First-principles data

1. rhombohedral Ti2Zr2HfN5 (space group R-3m), uniaxially strained by +2% along [0001], zero transverse strain: PET-OMAD-S (machine-learned potential) strain energy per atom 5.045 meV per atom, σ (uniaxial, tension positive) 7.497 GPa
2. trigonal Cd4Se3Te (space group P3m1), +3% strain applied along the [0001] axis: DFT (LDA) strain energy per atom 5.048 meV per atom, σ (uniaxial, tension positive) 1.912 GPa
3. Ti4Ru5Ni (space group P4/mmm), -1.5% biaxial strain in the (110) plane: PET-OMat-S (machine-learned potential) strain energy per atom 7.574 meV per atom, mean in-plane stress (negative in compression) -5.901 GPa
4. rhombohedral scandium orthoaluminate (ScAlO3) (space group R32), (10-10) plane strained biaxially by -0.75%: DFT (LDA) strain energy per atom 1.305 meV per atom, mean in-plane stress (negative in compression) -2.884 GPa